orthorhombic Zr3AlN (Cmcm), uniaxially strained by -1.5% along [001] by DFT-HSE06 => calculated band gap 0.00 eV
rhombohedral Cs4CdSc2Cl12 (R-3m) by rSCAN => calculated smallest direct gap 4.147 eV
tetragonal Rh8Li3ZnGe4 (I4/mmm) by MACE-MPA-0 (machine-learned potential) => elastic constant C44 63.84 GPa, Poisson's ratio (Hill average) 0.294, longitudinal speed of sound in a polycrystal 4.910 km/s, transverse speed of sound in a polycrystal 2.652 km/s, elastic Debye temperature 371.3 K
orthorhombic SrNiPb2 (Cmcm), at 4.5 gigapascals by DFT-PBEsol => volume 24.2 Å³/atom
C5H6N2O4 (P-1), at 3 GPa by HSE06+D3 => calculated smallest direct gap 4.870 eV
rhombohedral CaRhCl6 (R-3), sheared by +3.38% between the [0001] and [11-20] axes by OFR2 => density of states within about 0.2 eV of the Fermi level 0.827 states/eV per atom
rhombohedral NaLiGeTeO6 (R3), biaxial ε∥ = -1%, (0001) plane by DFT-HSE06 => mean electron mass 0.48 m_e
rhombohedral LaInS2 (R-3m) by DFT-PBEsol => shear modulus (Hill average) 20.60 GPa, Young's modulus (Hill average) 53.41 GPa, elastic constant C11 73.93 GPa, elastic constant C12 25.92 GPa, elastic constant C13 32.13 GPa